According to HSE06, the cesium copper tin fluoride CsCuSnF6 [I-4m2] has a calculated least direct gap of 2.85 eV.
At the PBE level, a (0001) slab of Lu-In compound Lu5In3 [P63/mcm] (alternate slab termination) shows a work function of 3.18 eV.
According to HSE06, TiGeO4 [Pnc2] has a calculated least direct gap of 4.43 eV.
At the a learned potential, on slabs that it relaxed and DFT didn't level, the lanthanum nickel iodide La2Ni2I [P-6m2] (face: (0 0 1)) shows a mean surface energy of the equilibrium shape, from slabs that a learned potential relaxed and DFT didn't of 0.83 J/m², a share of the equilibrium shape on its main form of face, from slabs that a learned potential relaxed and DFT didn't of 36 %, a flatness of the equilibrium shape, from slabs that a learned potential relaxed and DFT didn't of 1.81, an elongation of the equilibrium shape, from slabs that a learned potential relaxed and DFT didn't of 1, a sphericity of the equilibrium shape, from slabs that a learned potential relaxed and DFT didn't of 0.90 and a share of the equilibrium shape on {001}, from slabs that a learned potential relaxed and DFT didn't of 36 %.
At the VASP (PBE, initial state) level, H3C–Si–Si(NH)–CH3 dimers shows a Si 2p shift of the right atom of 0.21 eV.
According to PBEsol, Hf on nitride planes Al·Al·Al·Ga·Al·Al on GaN at −0.6% strain, In in channel plane 2 (remark: planes in order from the GaN) has a sheet density of 10.6 10¹²/cm², a mean barrier height of 1.31 eV, a least buckling of a nitride plane of 0.57 Å, a depth of the electron gas of 3.70 Å and a subband splitting of 0.846 eV.
According to r²SCAN, cubic perovskite cesium lead trifluoride has an energy of formation of -2.70 eV per atom.
At the r²SCAN level, a (10-10) slab of La-Mg-Ni-Au compound La3Mg3Ni2Au [P-62m] (NM calculation) shows a surface energy of 0.89 J/m².